When MgAlBO4 (Pnma) is calculated with DFT (r2SCAN), the ρ_calc is 3.46 g/cm3, the energy relative to competing phases is -12 meV atom⁻¹ and the cohesive energy is 6.29 eV/atom. Experiment gives it a density of 3.48 g/cm³ (sinhalite, single crystal).
When CuMgGaCl6 (Cc, No. 9) is calculated with DFT (r2SCAN), the ρ_calc is 1.82 g/cm3 and the cohesive energy is 3.20 eV/atom.
We ran DFT (r2SCAN) on PbZnF6 (R-3, No. 148) and found that its ρ_calc is 5.81 g/cm3, its energy relative to competing phases is -32 meV atom⁻¹ and its cohesive energy is 3.49 eV/atom.
We ran DFT (r2SCAN) on HoCoSn (Pnma, No. 62) and found that its ρ_calc is 9.20 g/cm3, its energy relative to competing phases is 39 meV atom⁻¹ and its DOS at EF is 0.52 per eV per atom.